PBEsol ΔSCF on r2SCAN geometries predicts that the $\mathrm{Sc_{Si}}$-$\mathrm{Si_{C}}$ associate in 4H-carborundum (4H polytype, charge +1, on the Si site with 4 C at 1.88 to 1.89 Å and the C site with 4 Si at 1.88 to 1.90 Å, atom: Sc with 3 C at 2.13 to 2.17 Å and 1 Si at 2.58 Å, part of the defect) (remark: such values missed their lab check, which had only other elements) has a ΔE$_{B}$(Sc 2p) relative to Sc_Si (q = -1) of 1.48 eV.